Simulation summary

| Crystal | System | Method | Remark | Oxygen-17 quadrupolar coupling C_Q [MHz] |
|---|---|---|---|---|
| amorphous InGaZnO4 (cooled at 270 K/ps) | O atom (bonded to 1 In, 1 Ga and 2 Zn at 1.84 to 2.16 Å), defect-free, quenched sample 5 | LAK on r²SCAN geometries | such values missed their lab check; a learned potential made the glass | -2.44 |